Computed values

DFT-PBEsol gives interstitial Si in rhombohedral LaAlO3 (R-3c) (in the lowest form on its migration path) (remark: rough, as the host's stress is far from linear; depends on the cell's size; a rival form or path lies close; not checked against measurements) a relaxation volume (charge state +4, electron reservoir at the VBM) of 26.9 Å³ and a relaxation volume for q = +4, EF at the CBM of 22.2 Å³.